First-principles data

Crystal & Symmetry & Theory & Pressure coefficient of the band gap dE_g/dP [meV/GPa] & Calculated slope of E_g versus the natural logarithm of volume [eV] & Calculated logarithmic volume derivative of the minimum direct bandgap [eV] & Bulk modulus of elasticity [GPa] \\
\hline
Sc(ClO₄)₂(OH)·H₂O & P2₁/c & r2SCAN+rVV10 & 75.8 & -1.37 & -1.39 & 18.1 \\
KZrSnF7 & Pmna & r2SCAN & -97.5 & 4.18 & 4.07 & 42.9 \\